{"compound": "a shorted capacitor of polar (Pca21) Hf0.5Zr0.5O2 (001) between Ti-ended TiN(111) electrodes", "system": "8 cation planes thick, ordered alloy, rock-salt TiN strained to fit the film, single domain, polarization counted from cubic fluorite, with Ge in place of all the outermost cations at its top interface, polarized away from the top interface, at the interface that the polarization points toward", "method": "r2SCAN+rVV10", "remark": "not checked against measurements; an interface reacted; the film became distorted at an interface; the film reconstructed here", "areal density of contacts from the film's Zr to the electrode's Ti [per nm²]": 13.9, "shortest length of contacts from the film's Zr to the electrode's Ti [Å]": 2.92, "mean length of contacts from the film's Zr to the electrode's Ti [Å]": 3.40}